When FeCo₃S₄ (No. 121) is calculated with rVV10 (remark: doubtful: the cell and its end members may not have kept one structure), the energy of mixing from FeS and CoS in the P4/nmm structure is -20.29 meV/atom.
When FeCoS2 (P-4m2) is calculated with GAM (remark: doubtful: it includes the strain energy of another functional's geometry), the energy of mixing from FeS and CoS in the P4/nmm structure is -28.35 meV/atom.